1. polar Pca2₁ phase of HfO2 with 3.12 cat.% Si and 3.12 cat.% Ti, no applied stress, one quasirandom Hf30SiTiO64 supercell, single-domain homogeneous reversal, Pbcm-mediated, O crossing from one side of the cation planes to the other: r²SCAN+rVV10 mean anion–cation relative displacement 0.746 angstrom, path-averaged effective charge of an anion -2.05 e